At the r2SCAN level, a Zn atom (bonded to 4 O; 3.97 Å from the defect) at an O vacancy (charge 0; the missing O was bonded to 2 In and 1 Ga; nearest metals Ga at 1.8 Å, In at 1.8 Å, In at 2.7 Å, Ga at 2.9 Å and Zn at 3.3 Å) in amorphous InGaZnO4 of low density (5.53 g/cm³) (remark: not checked against measurements; a learned potential made the glass; with the core hole its sign may differ) shows a ΔEB(Zn 1s, initial state) with respect to the pristine-film Zn average of 0.06 eV and an initial-state contribution to the Zn 1s binding energy shift, referenced to the same atom with no defect present of -0.05 eV.